First-principles data

amorphous SiO2 surface bearing 4.1 OH groups per nm², reaction O-H* + NiCp2 → O-Ni(C5H5)* + CpH (NiCp2 = bis(cyclopentadienyl)nickel) at a full inhibitor layer of (dimethylamino)trimethylsilane (bound by SiMe3(NMe2) + H* → SiC3H9* + C2H7N; 2.8 per nm²), less one molecule per cell,, 1.45 nm² cell
functional: r2SCAN+rVV10
remark: one patch of a glass that a learned potential made; the slab has a lower form
transition-state H–C distance (reacting atoms): 1.31 angstrom
transition-state Ni–O distance (reacting atoms): 2.03 angstrom
transition-state O–H distance (reacting atoms): 1.35 angstrom
smallest of 5 reacting Ni–C interatomic distances at the saddle point: 2.24 angstrom
longest of the 5 reacting Ni–C distances at the transition state: 3.09 angstrom

amorphous HfO2 surface bearing 6.7 OH groups per nm², reaction O-H* + HfCpCl3 → O-HfCl3* + CpH (HfCpCl3 = trichloro(cyclopentadienyl)hafnium) at a full inhibitor layer of aniline (bound by aniline + OH* → C6H6N* + H2O; 4.2 per nm²), less one molecule per cell,, 1.19 nm² cell
functional: r2SCAN+rVV10
remark: one patch of a glass that a learned potential made
transition-state H–C distance (reacting atoms): 1.32 angstrom
transition-state Hf–O distance (reacting atoms): 2.00 angstrom
transition-state O–H distance (reacting atoms): 1.35 angstrom
smallest of 5 reacting Hf–C interatomic distances at the saddle point: 2.58 angstrom
longest of the 5 reacting Hf–C distances at the transition state: 3.49 angstrom

bare amorphous Al2O3 surface, reaction [C6H5N]H* + Ru(EtCp)2 → [C6H5N]Ru(EtCp)* + EtCpH (Ru(EtCp)2 = bis(ethylcyclopentadienyl)ruthenium) at a full inhibitor layer of aniline (bound by aniline → C6H6N* + H*; 2.7 per nm²), 1.11 nm² cell
functional: r2SCAN+rVV10
remark: an unconfirmed saddle; one patch of a glass that a learned potential made
transition-state H–C distance (reacting atoms): 1.38 angstrom
transition-state Ru–N distance (reacting atoms): 2.28 angstrom
transition-state N–H distance (reacting atoms): 1.43 angstrom
smallest of 5 reacting Ru–C interatomic distances at the saddle point: 2.35 angstrom
longest of the 5 reacting Ru–C distances at the transition state: 3.87 angstrom